The (010) surface plane of Ca3Pd2Sn3 (space group C2/m) (thickness t = 4.6 Å) was studied in AM05, where its computed band gap equals 0.00 eV. The (11-20) surface plane of Al2CNTa4 (space group P-3m1) (thickness t = 4.5 Å) was studied in HISS, where its computed band gap equals 0.00 eV. Within DFT-HSE06, AgIn3 (space group P-6m2) is found to have a computed band gap of 0.00 eV. Within DFT-PBEsol, the (11-20) surface of GaSb (space group R-3m) (8.7 Å film) is found to have a computed band gap of 0.39 eV. Experimentally, bulk GaSb (zincblende, F-43m) has a band gap of 0.67 eV (300 K). Within HISS+SOC, the (110) surface plane of As2Cs2Ga2O (space group C2/m) (thickness t = 11.4 Å) is found to have a computed band gap of 2.16 eV. Within optB86b-vdW, the (100) surface plane of NbRu5 (space group Cmmm) (thickness t = 5.7 Å) is found to have a computed band gap of 0.00 eV. The (110) surface plane of Hf2VZn (space group P4/mmm) (thickness t = 16.2 Å) was studied in DFT-r2SCAN, where its computed band gap equals 0.00 eV. Within DFT-HSE06, FeSi2 (space group P4_2/mnm) is found to have a computed band gap of 1.05 eV. Experimentally, FeSi2 (orthorhombic β, Cmce) has a band gap of 0.85 eV (298 K, direct). Within DFT-HSE06, the (111) surface of Ni6In2N (space group Fm-3m) (8.7 Å film) is found to have a computed band gap of 0.00 eV. The (10-10) surface plane of Ba2CuZn (space group P6_3/mmc) (thickness t = 11.5 Å) was studied in DFT-PBEsol, where its computed band gap equals 0.00 eV. Within PBEsol+SOC, CuOPU (space group P4/nmm) (remark: doubtful) is found to have a computed band gap of 0.00 eV. Within HISS, HfLa2Pt2Zr (space group Ibam) is found to have a computed band gap of 0.00 eV. The (11-20) surface plane of In2IrZn (space group P6_3/mmc) (thickness t = 11.1 Å) was studied in DFT-HSE06, where its computed band gap equals 0.00 eV. Within WC, the (001) surface of TiNiP (space group Pnma) (10.3 Å film) is found to have a computed band gap of 0.00 eV. The (010) surface plane of CGe2Si5 (space group Cm) (thickness t = 5.5 Å) was studied in r²SCAN+D3(BJ)+SOC (remark: doubtful: the cells may differ in a second way, such as a distortion that only some of them made, so their differences needn't come from the stated change), where its computed band gap equals 0.30 eV. The (001) surface plane of Cl4FeK (space group P2_1/c) (thickness t = 4.9 Å) was studied in HSEsol, where its computed band gap equals 3.76 eV. The (110) surface plane of BaPo (space group Fm-3m) (thickness t = 7.5 Å) was studied in sX-LDA, where its computed band gap equals 0.81 eV. The (10-11) surface plane of BaBi2O6 (space group P-31m) (thickness t = 14.8 Å) was studied in mBEEF, where its computed band gap equals 1.62 eV. In the lab, bulk BaBi2O6 (P-31m) shows an optical gap of 2.6 eV (diffuse reflectance). A (101) film of Nb8Ru (about 9 Å thick ({310} on the underlying cubic axes), with Hf for the outermost Nb) was studied in DFT-HSE06, where its computed band gap equals 0.00 eV. Within DFT-PBEsol, the (110) surface plane of KLiO (space group Cmce) (thickness t = 12.8 Å) is found to have a computed band gap of 1.68 eV. The (10-10) surface plane of HfMg2Pt3 (space group P-3m1) (thickness t = 11.8 Å) was studied in mBEEF, where its computed band gap equals 0.00 eV. Within HISS, the (100) surface plane of CuIn (space group I4/m) (thickness t = 14.1 Å) is found to have a computed band gap of 0.00 eV. The (11-20) surface of SrCaAu2Zn2 (space group P-3m1) (6.8 Å film) was studied in HSE12s, where its computed band gap equals 0.00 eV. Si10VW4 (space group Fmmm) was studied in r²SCAN+SOC, where its computed band gap equals 0.00 eV.